Task: estimate the r2SCAN result for the (11-20) surface of V2AlN (space group P63/mmc) (7.1 Å film).
Answer: mean nearest-neighbour (NN) spacing 2.105 Å, film thickness measured between the outermost atomic centers 5.938 Å and min. internuclear distance 1.857 Å

Task: estimate the rev-vdW-DF2 result for Hf3S6Se4Zr2 (space group Cm).
Answer: computed band gap E_g 0.52 eV

Task: estimate the HSE06 result for a neutral missing Ga atom (V_Ga) (next to 2 As and 2 P) in As4Ga3In2P (space group Cm) (30 atoms per supercell).
Answer: computed widest gap in the density of states around E_F 0.807 eV and computed ε(lowest unoccupied) − ε(highest occupied) 0.000 eV

Task: estimate the vdW-DF-C09 result for CoFeNiPd (space group P4mm).
Answer: electronic density of states near the Fermi level (within about 0.2 eV) 1.055 states/eV per atom, avg. Fermi velocity v_F 2.820 10⁵ m/s, near-E_F spin polarization -70.14 % and maximum local spin moment 2.748 μ_B

Task: estimate the HSE06 result for CrO4Sc(110) (space group I41/amd) (4.8 Å thick).
Answer: net spin moment 0.17 μB/atom

Task: estimate the PBEsol result for Hf2MoN6Zr3 (space group P31m).
Answer: electronic density of states near the Fermi level (within about 0.4 eV) 0.368 states/eV per atom

Q: What does PBEsol give for hexagonal gadolinium oxysulfide(11-20) (3.8 Å thick)?
A: The net spin moment is 2.80 μB/atom.

Task: estimate the LDA result for Hg2Se4TeZn3(010) (space group R3m) (8.4 Å thick).
Answer: computed minimum direct energy gap 0.947 eV

Task: estimate the r2SCAN result for Au2Zr (space group I4/mmm).
Answer: unit-cell edge length a 3.576 Å and lattice parameter c 8.795 Å
Measurements on it find a = 3.544, c = 8.732 Å (MoSi2 type).

Task: estimate the r2SCAN+rVV10 result for Al2Mg2S2Se3 (space group P-3m1) (remark: doubtful: it includes the strain energy of another functional's geometry).
Answer: E_form -1.34 eV per atom

Q: What does r2SCAN give for Ag8MgSn2(110) (space group C2/m) (7.9 Å thick)?
A: The vacuum work function is 4.22 eV.

Q: What does PBEsol give for the (11-20) surface of Sc2AsTe (space group P63/mmc) (5.9 Å film)?
A: The electronic density of states near the Fermi level (within about 0.4 eV) is 0.598 states/eV per atom.

Task: estimate the r2SCAN result for Ni incorporated on the As sublattice (Ni_As) (site 1 of 3) in ordered MoAs0.75P0.25 (space group Pm) (substituted fraction x = 1/12).
Answer: unit-cell edge length a 5.922 Å, unit-cell parameter b 3.336 Å, lattice parameter c 6.361 Å, average distance from the dopant site to its 8 nearest neighbors 2.590 Å and ΔV_atom/V_atom -0.817 %

Task: estimate the r2SCAN result for CoFeSb4(110) (space group P2/m) (11.2 Å thick).
Answer: net spin moment 0.33 μB/atom

Q: What does HSE06 give for Ba2In4IrPd (space group Amm2)?
A: The electronic density of states near the Fermi level (within about 0.2 eV) is 0.387 states/eV per atom.

Task: estimate the HSE12s result for Pd7Te (space group Fm-3m).
Answer: electronic density of states near the Fermi level (within about 0.4 eV) 0.921 states/eV per atom

Q: What does HSE06 give for the (010) surface of Ag2CrGaF8 (space group Cmmm) (7.6 Å film)?
A: The maximum local spin moment is 2.568 μ_B.

Q: What does r2SCAN give for the (0001) surface of TaCo2Ni (space group R-3m) (12.3 Å film) (remark: doubtful: it includes the strain energy of another functional's geometry)?
A: The surface energy γ is 2.70 J m⁻².

Q: What does PBEsol give for BiInMn2Pd4 (space group C2/m)?
A: The cell volume per atom is 16.5 A^3/atom.

Q: What does HSE06 give for a (001) film of scandium monogermanide (ScGe) (~10 Å thick)?
A: The electronic density of states near the Fermi level (within about 0.2 eV) is 0.596 states/eV per atom.

Task: estimate the PBEsol result for Mg2Pb2S5Sn(11-20) (space group R3m) (3.9 Å thick).
Answer: CBM depth below vacuum 2.85 eV

Task: estimate the r2SCAN result for Tl incorporated on the In sublattice (Tl_In) in Ga2In2Mg7 (space group C2/m) (substituted fraction x = 1/6).
Answer: unit-cell edge length a 6.966 Å, unit-cell parameter b 8.512 Å, lattice parameter c 8.485 Å, average distance from the dopant site to its 13 nearest neighbors 3.263 Å and ΔV_atom/V_atom 0.314 %

Q: What does SevenNet-0 (machine-learned potential) give for TaWN (space group P4/nmm)?
A: The lowest Γ-point phonon frequency excluding acoustic modes (imaginary reported as negative) is 80.95 cm⁻¹.

Q: What does LDA give for SnGe3STeSe2 (space group Pm) (remark: doubtful: it includes the strain energy of another functional's geometry)?
A: The SnGe3STe3–SnGe3SSe3 mixing energy (Pm endmembers as reference) is -6.577 meV atom⁻¹.

Q: What does PBEsol give for C4MoNbTi2(11-20) (space group R-3m) (4.6 Å thick)?
A: The electronic density of states near the Fermi level (within about 0.2 eV) is 0.527 states/eV per atom.

Task: estimate the PBEsol result for B4WY(010) (space group Pbam) (11.6 Å thick).
Answer: surface energy γ 2.84 J m⁻²

Q: What does PBEsol give for Mo2Si6Ta(110) (space group C2/m) (8.5 Å thick)?
A: The vacuum work function is 4.71 eV.

Task: estimate the PET-MAD-S 1.6 (machine-learned potential) result for a neutral missing Rh atom (V_Rh) (14-fold site) in Ge2HfRh3 (space group P63/mmc) (36-atom host supercell, chemical potentials taken from the elemental phases).
Answer: defect formation energy 1.63 eV

Q: What does r2SCAN give for N incorporated on the O sublattice (N_O) in C2OZr3 (space group C2/m) (substituted fraction x = 1/6)?
A: The unit-cell edge length a is 5.724 Å, the unit-cell parameter b is 9.909 Å, the lattice parameter c is 5.735 Å, the average distance from the dopant site to its 6 nearest neighbors is 2.337 Å and the ΔV_atom/V_atom is -0.067 %.

Task: estimate the r2SCAN result for CaCo4P2 (space group P42/mnm).
Answer: unit-cell edge length a 7.032 Å and lattice parameter c 3.470 Å

Q: What does SCAN+rVV10 give for K2Rb2CdP2 (space group R3m)?
A: The computed band gap E_g is 1.04 eV.

Task: estimate the LDA result for Ge incorporated on the Si sublattice (Ge_Si) in chromium silicon telluride (CrSiTe3) (space group R-3) (substituted fraction x = 1/6) (remark: doubtful: it includes the strain energy of another functional's geometry).
Answer: substitutional energy 0.11 eV